Computed values

cubic gallium monoarsenide, complex formed by Mg replacing Ga and Ga on the As site, charge -1, atom: Ga with 3 Ga at 2.38 Å and 1 Mg at 2.93 Å, part of the defect by r2SCAN ΔSCF (remark: such values missed their lab check, which had only other elements; one k-point can split like atoms by about 0.3 eV) → initial-state contribution to the Ga 2p core-level shift relative to the perfect crystal -0.64 eV